{"compound": "tetragonal Ti₂Zn₅Rh", "space_group": "I4/mmm", "method": "DFT (PBE)", "remark": "doubtful: it includes the strain energy of another functional's geometry", "energy of mixing from TiRh3 and TiZn3 in the Pm-3m structure [meV/atom]": 13.45}